| compound | case | theory | remark | energy of reaction with all species adsorbed separately [eV] |
|---|---|---|---|---|
| reaction Ru(tmm)(CO)* → Ru(tmm)* + CO* on Ru(10-11) | tmm: trimethylenemethane | rev-vdW-DF2 | this method puts whole depositions too far uphill | -0.11 |
| reaction CH4* → CH3* + H* on Mo(110) precovered with 5.3 CH3 per nm² | 1.12 nm² cell | r2SCAN+rVV10//rev-vdW-DF2 | not checked against measurements | -0.05 |